formula; symmetry; theory; result
BaMgBiF; P4/nmm; r2SCAN+rVV10; "electron eff. mass (ab plane) 0.27 m0; me* along c 1.1 m0"
LaCrSbO6; Cc; r2SCAN+U; "electron effective mass at 31° from the normal to the bc plane 6.8 m0; effective mass of electrons at an angle of 5° to [10−1] 40 m0"
Sr3SnCl8; I4/mmm; r2SCAN+rVV10; "electron eff. mass (ab plane) 0.75 m0; me* along c 12 m0"
CsTiP2S8; Cc; r2SCAN+rVV10; electron effective mass at 9° from the normal to the bc plane 29 m0
La3YO6; R-3; r²SCAN; "electron eff. mass (ab plane) 0.66 m0; me* along c 0.57 m0"
C22H18CuEr2N2O18; P-1; r2SCAN+rVV10; electron effective mass along the b axis 20 m0
CuCo2Fe3(PO4)6; R3; r2SCAN+U; "electron eff. mass (ab plane) 14 m0; me* along c 7.4 m0"
Zn2GaAsO6; C2/c; r²SCAN; "effective mass of electrons at an angle of 9° to [101] 0.28 m0; electron mass transverse to that direction 0.27 m0"
AlSiO3; P-31m; r²SCAN; "electron eff. mass (ab plane) 3.3 m0; me* along c 2.7 m0"
PaPuO6; I4/m; r²SCAN; electron eff. mass (ab plane) 6.0 m0
TlGe3TaO9; P-6c2; r²SCAN; "electron eff. mass (ab plane) 2.6 m0; me* along c 0.60 m0"
C8H20ClLiO8; C2/c; r2SCAN+rVV10; "effective mass of electrons at an angle of 10° to [10−1] 0.93 m0; effective mass of electrons at an angle of 13° to [101] 2.0 m0; electron effective mass along the b axis 6.5 m0"
FrAgCu2Se2; C2/m; r2SCAN+rVV10; "electron effective mass along the b axis 0.34 m0; effective mass of electrons along the crystallographic a axis 0.40 m0; effective mass of electrons along the ab-plane normal 3.2 m0"
PuHBr2; R3m; r2SCAN+rVV10; electron eff. mass (ab plane) 27 m0
ordered ZnSe0.5S0.5; P-4m2; r²SCAN; "electron eff. mass (ab plane) 0.17 m0; me* along c 0.17 m0"
KNiPaS4; P-1; r²SCAN; "electron effective mass me* at 6° from a 9.5 m0; electron effective mass at 17° from the normal to the ac plane 44 m0"